Calculated properties

## substrate-free ZrO₂ film 6 cation layers thick, cut parallel to the (111) plane of the monoclinic P21/c crystal, bare, 1 Ge_Zr per 49 Å² cell, dopants in the second cation layer
r²SCAN+rVV10 results
remark: this method missed its lab check
E_seg of Ge from mid-film, negative = favorable: -0.377 eV per Ge